Calculated properties

| crystal | symmetry | system | functional | remark | result |
|---|---|---|---|---|---|
| Mg-In compound Mg3In | P6_3/mmc, no. 194 | neutral Mg vacancy, 24-atom cell, In-rich | SevenNet-0 (machine-learned potential) | - | E_f 0.30 eV |
| Hf-Ta-Mn compound Hf3TaMn4 | P4/mmm, no. 123 | - | DFT-PBEsol | - | lowest optical-branch frequency at the BZ center (negative for an imaginary mode) 55.36 1/cm |
| Pt5Se8Te2 | P3m1, no. 156 | neutral Pt vacancy (site 1 of 5), 45-atom cell | rVV10 | - | density of states N(E) averaged over approximately E_F ± 0.4 eV 0.387 states/eV per atom |
| Ta-Pd-Zn compound TaPdZn2 | P4/mmm, no. 123 | neutral Zn-on-Ta antisite defect, 32-atom cell | DFT-HSE06 | - | density of states N(E) averaged over approximately E_F ± 0.4 eV 0.376 states/eV per atom |
| Al2Tl2Li4Se3S5 | P1, no. 1 | - | DFT-PBEsol | - | mean nearest-neighbour (NN) distance of sulfur for a coordination number of 4 2.423 Å |
| niobium silicide Nb3Si2 | P4/mbm, no. 127 | Ag substituting for Si, 1 in 12 | DFT-HSE06 | - | density of states N(E) averaged over approximately E_F ± 0.4 eV 0.396 states/eV per atom |
| Ga6Sn | P4/nbm | - | SCAN+rVV10 | doubtful: it includes the strain energy of another functional's geometry | ΔH_f 0.09 eV atom⁻¹ |
| silver cadmium gallium selenide AgCd2GaSe4 | I-42m, no. 121 | (100) surface plane, 9.0 Å film | DFT-PBEsol | - | electron affinity χ 4.73 eV |